Computed values

amorphous InGaZnO4 of low density (4.75 g/cm³), O atom (bonded to 2 In and 1 Ga; 3.47 Å from the defect) at an O vacancy (charge +2; the missing O was bonded to 2 In and 1 Ga; nearest metals Ga at 1.7 Å, In at 2.5 Å, In at 2.7 Å, Zn at 3.1 Å and In at 3.4 Å) / r²SCAN (remark: such values missed their lab check; a learned potential made the glass) / quadrupole coupling C_Q of ¹⁷O: 4.01 MHz / field-gradient asymmetry η: 0.68